We ran r2SCAN on ScMnBi2O6 [P21/c] and found that its volume per atom is 12.5 Å³ per atom.

We ran r2SCAN on antiperovskite AlY3C (without spin polarization) and found that its volume per atom is 23.4 Å³ per atom.